Simulation summary

According to PBEsol, tetragonal Pb₄MgSSe₄ in I4/m, #87 has a cell volume per atom of 26.4 Å3/atom.

According to SevenNet-l3i5 (machine-learned potential), rhombohedral SbRhF₆ in R3̄, #148 has a cell volume per atom of 15.7 Å3/atom.

At the CHGNet 0.3.0 (machine-learned potential) level, monoclinic CoAuNa₂O₄ in Pm, #6 (under biaxial strain of +1% in the (100) plane) shows a cell volume per atom of 14.9 Å3/atom.

At the SevenNet-0 (machine-learned potential) level, orthorhombic ZnNi₂Sc₂ in Immm, #71 (at 2 GPa) shows a cell volume per atom of 15.8 Å3/atom.

At the r²SCAN level, orthorhombic Ni₂PtCoSi₅ in Imm2, #44 (under biaxial strain of +1.5% in the (001) plane) shows a cell volume per atom of 13.4 Å3/atom.

At the HSE06 level, monoclinic BeCd₃S₂Te₂ in Pm, #6 (under biaxial strain of -0.75% in the (001) plane) shows a cell volume per atom of 26.6 Å3/atom.

At the OFR2 level, tetragonal CuMgRbTe₂ in I4̄m2, #119 (uniaxial strain ∥ [110]: +2%) shows a cell volume per atom of 29.0 Å3/atom.

At the PBEsol level, InBiS2 in C2/c shows a cell volume per atom of 24.7 Å3/atom.